PBEsol+D3 gives PbZn3Te2Se2 in Cmm2 a mean atomic volume of 26.3 A^3/atom.
r2SCAN+D3(BJ) predicts that PNO2Br6 in C2/m has a lowest ω_opt(Γ) (< 0 if imaginary) of -303.7 1/cm.
DFT-PBEsol predicts that In2Al5Sb7 in R3m (remark: doubtful) has a mean high-frequency relative permittivity of 13.30, a Tr(κ_L)/3 at 300 K of 11.73 W/mK, an in-plane (⊥ c) lattice thermal conductivity at 300 K of 13.41 W/mK, a c-axis κ_lat at 300 K of 8.361 W/mK, a lattice thermal conductivity (κ_xx + κ_yy + κ_zz)/3 at 300 K with one isotope per element of 11.86 W/mK and a zero-frequency electronic refractive index (directional average) of 3.647.
MACE-MPA-0 (machine-learned potential) gives ScAlTa2O8 in Cmmm a compression modulus of 190 GPa.
DFT-PBEsol gives Hg2SiS4 in I-4 a compression modulus of 36 GPa.
r2SCAN+D3(BJ) gives Na2Ga2S3Se in P3m1 (at 3 GPa) a mean atomic volume of 22.1 A^3/atom.
PBEsol+DMFT predicts that the W-Nb-Al compound WNbAl10 in P312 has a calculated electronic band gap of 0.00 eV.
SOGGA11 predicts that the Ba-Mg-In compound BaMgIn2 in Fm-3m has a single-crystal elastic constant C11 of 39.66 GPa, a single-crystal elastic constant C12 of 16.49 GPa and a single-crystal elastic constant C44 of -10.86 GPa.
DD-PBE0 predicts that chlorofluoromethane (CH2ClF) in P2_1 (at 4 GPa) has a calculated minimum direct energy gap of 10.33 eV.
HSE06+D3(BJ) gives tetradymite-type Hf2PTe2 an E_form of -1.23 eV per atom.
DFT-HSE06 predicts that the magnesium cadmium telluride MgCd4Te5 in I-4 has a m_e* of 0.12 mₑ.
PET-OMAD-S (machine-learned potential) predicts that calcium disulfide (CaS2) in I4/mcm (remark: without LO-TO splitting) has a highest-frequency Γ mode without LO–TO splitting of 474 1/cm.
DFT-r2SCAN predicts that the Ta-Fe-Rh compound Ta3FeRh2 in P4/mmm (lattice fixed to that of Hf3FeRh2) has a lowest ω_opt(Γ) (< 0 if imaginary) of 36.79 1/cm.
r2SCAN+D3(BJ) predicts that the zirconium titanium telluride ZrTiTe4 in C2/m (uniaxial [100] strain of +2.4%) has a calculated electronic band gap of 0.00 eV.
DFT-HSE06 predicts that the cesium bismuth fluoride CsBi2F7 in Cmmm (uniaxial [001] strain of +1.5%) has a calculated electronic band gap of 4.80 eV.
DFT (LDA) predicts that Hg7Se4Te3 in R3m (remark: doubtful: it includes the strain energy of another functional's geometry) has an E_form of -0.10 eV per atom.
r2SCAN+D3(BJ)-ATM predicts that the lutetium copper oxide LuCuO2 in R-3m has a m_e* of 0.68 mₑ.
revM06 gives the cadmium lead sulfide Cd4PbS5 in R3m (lattice fixed to that of Cd4HgS5) a calculated electronic band gap of 3.40 eV.
r2SCAN+D3(BJ)-ATM gives the cesium silver bromide CsAgBr2 in P4/nmm an E_form of -1.40 eV per atom.
DFT-PBEsol predicts that the lanthanum niobium silicide LaNbSi3 in P6_3/mmc has a compression modulus of 124 GPa.
DFT-r2SCAN predicts that Sr2Ag2AsPO8 in Amm2 (remark: without LO-TO splitting) has a highest-frequency Γ mode without LO–TO splitting of 1018 1/cm.
DFT-PBEsol predicts that the indium gallium aluminum phosphide InGaAl4P6 in P3m1 has a lowest ω_opt(Γ) (< 0 if imaginary) of 45.24 1/cm, a mean high-frequency relative permittivity of 9.079 and a zero-frequency electronic refractive index (directional average) of 3.013.
rSCAN gives the Nb-Co-Cu compound NbCoCu4 in F-43m a N(E) within ~0.2 eV of E_F of 0.370 states/eV per atom.
PET-OMat-S (machine-learned potential) gives Pb2SnS2Se in P3m1 a single-crystal elastic constant C44 of 27.17 GPa, an isotropic Poisson ratio (VRH) of 0.292, a v_L (polycrystal) of 3.170 km s⁻¹, a polycrystalline shear wave velocity of 1.717 km s⁻¹ and a θ_D^el of 189.3 K.